Computed values

Compound; Space group; Case; Theory; Remark; Result
α-quartz O2Si; -; Ge–O defect pair (Ge_Si–O_i), charge +1, spin 1/2, about C1 symmetry, nucleus: Ge with 4 O at 1.69 to 1.93 Å, part of the defect, 1.93 Å from the atom with the most spin; DD-PBE0 on HSE06 geometries; the isotropic part lacks core polarization; "isotropic hyperfine coupling A_iso of the ⁷³Ge nucleus 3.16 MHz; ⁷³Ge anisotropic hf coupling A_aniso (A∥ = A_iso + 2A_aniso) -0.10 MHz"
amorphous InGaZnO4 with 6.9 OH per nm²; -; "surface Ga atom (bonded to 4 O; 1.6 Å below the adsorbate-free surface's top heavy atom) beside the adsorbed product of the step O-H* + O-GaMe2* → (O)2GaMe* + CH4 (earlier: GaMe3 binds at O-H and loses Me as CH4), coverage 0.86 per nm²"; PBEsol ΔSCF on r2SCAN+rVV10 geometries; "its lab check passed, but had no case like this; one small patch, and a learned potential made the glass; the surface is metastable, as it has a lower form; the product may have lower forms"; binding energy offset of the gallium 2p3/2 photoemission peak from the substrate's own peak 0.28 eV
CH3C(CH2)C(CH2)CH2(ads) → CH2C(CH2)C(CH2)CH2(ads) + H(ads) on Al-terminated RuAl(100); -; -; harmonic transition-state theory on optB88-vdW//rev-vdW-DF2; "the same calculation in rev-vdW-DF2 missed its lab check on barriers; the barrier may be too low, as DFT didn't follow the whole path"; "log10 k_fwd (s⁻¹) at 200 °C 4.1; log10 k_fwd (s⁻¹) at 300 °C 5.6; log10 k_fwd (s⁻¹) at 400 °C 6.7; log10 of the backward rate constant in site⁻¹ s⁻¹ at 300 °C and unit coverages 2.9"
alpha-Al2O3; R-3c; Si–vacancy defect pair (Si_Al–Va_Al), charge 0, spin 1, about C1 symmetry, nucleus: Al with 6 O at 1.84 to 1.99 Å, 1.87 Å from the atom with the most spin, mean of 2 alike; HSE06 hybrid DFT; -; "²⁷Al quadrupolar coupling constant -1.86 MHz; η 0.36; Voronoi atomic spin population ρ -0.004 electrons; atomic s spin population ρ_s (PAW sphere) -0.002 electrons; p-projected spin magnetization within the atom's PAW sphere -0.004 electrons"
Mo adatom on pseudomorphic 2 ML Au/Ru(0001); -; -; RPBE; "the same calculation in r2SCAN+rVV10 missed its lab check on metal adatoms; the added element's arrangement is assumed"; adsorption energy referenced to the isolated gas-phase atom (negative if bound) -2.845 eV
single Ru adatom on 1 ML pseudomorphic Ru/Ta(110); -; -; transition-state theory on r2SCAN+rVV10; "not checked against measurements; the adatom is partly embedded, or the surface buckles under it; the slab's magnetism may be an artefact; the clean slab's structure differs between functionals; the added element's arrangement is assumed; the prefactor is assumed, and may be tenfold off"; "surface-diffusion hop rate per path, lowest-barrier direction, 25 °C 30000 s⁻¹; surface-diffusion hop rate per path, lowest-barrier direction, 100 °C 1.8e+06 s⁻¹; surface-diffusion hop rate per path, lowest-barrier direction, 250 °C 2e+08 s⁻¹; surface-diffusion hop rate per path, lowest-barrier direction, 400 °C 2.9e+09 s⁻¹"
bare CoSi2(111), ending in a Si-Co-Si trilayer; -; "surface Co atom (bonded to 7 Si, and to Si of the adsorbate; 0.5 Å below the adsorbate-free surface's top heavy atom) beside reacted SiH2(NHtBu)2 (split into C8H21N2Si (on Co and Si) and H (on Co and Si)), coverage 0.91 per nm²"; r2SCAN on r2SCAN+rVV10 geometries; other products may be lower; "ground-state Bader charge of Co -1.20 e; Bader charge of Co with the core hole (hole charge included) -0.89 e"
clean Mo(110); -; "reaction [C5H7O2]* + Ru(tmm)(CO)3 → [C5H7O2]Ru(tmm)(CO)2* + CO (Ru(tmm)(CO)3 = tricarbonyl(trimethylenemethane)ruthenium) at a full inhibitor layer of acetylacetone (enol) (bound by Hacac → C5H7O2* + ½ H2; 3.3 per nm²), less one molecule per cell,, supercell area 1.54 nm², p_gas = 10 Pa"; transition-state theory on r2SCAN+rVV10; "not checked against measurements; from a constrained structure, not a true saddle; the constraint may raise the top; with estimated vibrations"; "log10 of the prefactor of the reaction from the adsorbed state in s⁻¹ at 250 °C 13.1; log k (base 10, k in s⁻¹) for the surface reaction from the adsorbed state at 250 °C 1.5"
gaseous BCl3(PMe3); -; name: trichloro(trimethylphosphine)boron; B2GP-PLYP-D3(BJ)//ωB97X-D3(BJ); "not checked against measurements; the ion is at best metastable"; VDE of the anion (dissociated into weakly bound fragments) 1.91 eV
As-substituted 2H-WSe2 (P63/mmc, 2.08% of Se replaced, N_As = 6.7×10²⁰ cm⁻³); -; layered bulk crystal, periodic neutral dopants, pristine r2SCAN+rVV10 cell, no SOC; HSE06 on r2SCAN+rVV10 geometries; not checked against measurements; "relative band velocity at E_F (doped/undoped, with the dopant-array band-folding correction) 1; spectral weight of the unfolded band at the Fermi surface 84 %; projection of the band onto As atoms at the Fermi surface 3.9 %; projected weight of the undoped band on the atom to be replaced, at the Fermi surface 0.5 %"
gas-phase reaction Ti(OMe)4 + H2S → Ti(OMe)3(SH) + MeOH; -; -; transition-state theory on CCSD(T)//PBE0-D3(BJ); "not checked against measurements; the saddle lies below the separated products; the barrier from the reactants' complex may be much higher"; "log10 of the reaction frequency per molecule (s⁻¹) in 100 Pa of co-reactant at 200 °C -1.3; log10 of the reaction frequency per molecule (s⁻¹) in 100 Pa of co-reactant at 300 °C -0.6; log10 of the reaction frequency per molecule (s⁻¹) in 100 Pa of co-reactant at 400 °C -0.1"
gas-phase electron-impact dissociative ionization e + SeOCl2 → SeCl2⁺ + O + 2e; -; -; PBE0-D3(BJ)//ωB97X-D3(BJ); not checked against measurements; 0 K thermochemical limit for the reaction 12.78 eV